Formula  Case  Functional  Remark  Shortest distance from the molecule's Cl to the surface's Ir [Å]  Height of the precursor Mo atom above the topmost heavy atom of the undisturbed layer [Å]  Adsorbate net charge from Bader analysis [e]
bare Ir(111) surface  MoO2Cl2 adsorbed on a full inhibitor layer of butanethiol (bound by BuSH → C4H9S* + ½ H2; 5.7 per nm²), less one molecule per cell,, slab cell with a surface area of 1.59 nm²  r²SCAN+rVV10  the adsorbed precursor is ionized, so this holds only at about one per cell  3.14  -2.3  -0.54